DFT results

Q: What does r²SCAN give for a monoclinic TiNi(001) slab (4.6 Å thick film)?
A: The specific surface energy is 1.9 J/m².

Q: What does HSE06 give for a CoYSi(100) slab [P4/nmm] (7.8 Å thick film) (remark: doubtful: it includes the strain energy of another functional's geometry)?
A: The specific surface energy is 1.8 J/m².

Q: What does LDA give for an Ag3Pt(010) slab [C2/m] (5.7 Å thick film) (remark: doubtful: it includes the strain energy of another functional's geometry)?
A: The specific surface energy is 1.8 J/m².

Q: What does PET-OMat-S (machine-learned potential) give for the (100) surface of CsO2Cl [Cmcm] (12.9 Å film)?
A: The specific surface energy is 0.2 J/m².

Task: estimate the HISS+SOC result for a PdNb2(100) slab [Fmmm] (9.0 Å thick film) (remark: doubtful: it includes the strain energy of another functional's geometry).
Answer: specific surface energy 2.5 J/m²

Q: What does EAM (force field) give for an Al3Ag4(11-20) slab [R-3m] (5.8 Å thick film)?
A: The specific surface energy is 1.1 J/m².

Q: What does BEEF-vdW give for a Sn2GaY6(10-10) slab [P-62m] (14.2 Å thick film) (remark: doubtful: it includes the strain energy of another functional's geometry)?
A: The specific surface energy is 1.1 J/m².

Task: estimate the r²SCAN result for an InCsBr2(001) slab [C2/c] (16.7 Å thick film) (remark: doubtful: it includes the strain energy of another functional's geometry).
Answer: specific surface energy 0.1 J/m²